compound & symmetry & case & theory & result \\
\hline
InPtRhHf & - & (100)-oriented film, about 8 Å thick, with Pb for the outermost In & DFT (r2SCAN) & D(E) averaged from about 0.2 eV below to about 0.2 eV above E_F 0.678 states/eV per atom \\
AuAg15In4 & P4/mmm & - & DFT (r2SCAN) & cell length a 4.156 Å; unit-cell parameter c 21.00 Å \\
Al4InP2As3 & Imm2, orthorhombic & point defect Sn_Al (site 1 of 4), 1 in 12 & DFT (PBEsol) & ΔE_sub 1.75 eV \\
Nb2TaHf9O3 & P-3m1, trigonal & - & hybrid DFT (HSE06) & D(E) averaged from about 0.4 eV below to about 0.4 eV above E_F 0.392 states/eV per atom \\
NiK2F6(110) surface & Fm-3m, cubic & 5.7 Å film & hybrid DFT (HSE06) & electron affinity (EA) 5.26 eV \\
Nb4TaSi3 & C2/c, monoclinic & neutral point defect Vac_Nb, 32-atom cell & DFT (PBEsol) & D(E) averaged from about 0.4 eV below to about 0.4 eV above E_F 0.590 states/eV per atom \\
Ga3P2As & Cc, monoclinic & - & DD-RSH-CAM & computed maximum bandgap in the neighbourhood of the Fermi energy 2.175 eV; computed HOMO-LUMO energy gap ΔE_HL 2.175 eV \\
AlMg2NaSe4 & I-42m, tetragonal & - & DFT (PBEsol) & density 3.295 g cm⁻³; mean distance to the closest neighbouring atom 2.491 Å; cell length a 6.296 Å; unit-cell parameter c 10.54 Å; mean bond length at the Se site for 4-fold coordination 2.595 Å \\